DFT-PBE predicts that LaHfNbO6 in P312, no. 149 has a volume of 14.6 Å³ per atom.
DFT-r2SCAN gives Cr3Mn2Rh in P4/mmm a volume of 13.7 Å³ per atom.
r²SCAN+D4 gives H4P3O2Cl7 in P1, no. 1 a volume of 21.4 Å³ per atom.
DFT-r2SCAN gives Cs2CaMgF6 in Fm-3m, no. 225 a volume of 16.3 Å³ per atom.
DFT-r2SCAN gives NdYO3 in Cmc21, no. 36 a volume of 14.8 Å³ per atom.
DFT-r2SCAN predicts that LiCa4Ge3 in I4/mcm has a volume of 26.0 Å³ per atom.
DFT-r2SCAN gives U3ON2 in I4/mmm (no spin) a volume of 14.1 Å³ per atom.
DFT-r2SCAN gives BaIrSbF in P4/nmm, no. 129 a volume of 22.6 Å³ per atom.